Computed values

| compound | system | theory | remark | segregation energy E<sub>seg</sub> (zero: solute substituting in bulk NiAl, negative: bound) [eV] |
|---|---|---|---|---|
| Zn substituting for Ni at the Σ3 (112)[1-10] symmetric tilt grain boundary in NiAl with the CsCl structure | segregation site: most compressed Ni, boundary area per solute atom = 0.80 nm² | DFT-r2SCAN | not checked against measurements | 0.13 |